{"compound": "Ni4InSn6", "space_group": "I-42m", "method": "r²SCAN", "average atomic basin volume of nickel from Bader analysis [Å^3]": 14.1, "average atomic basin volume of indium from Bader analysis [Å^3]": 22.6, "average atomic basin volume of tin from Bader analysis [Å^3]": 22.6}
{"compound": "Zr2WCo3", "space_group": "R-3m", "method": "r²SCAN", "average atomic basin volume of zirconium from Bader analysis [Å^3]": 14.0, "average atomic basin volume of tungsten from Bader analysis [Å^3]": 18.8, "average atomic basin volume of cobalt from Bader analysis [Å^3]": 14.6}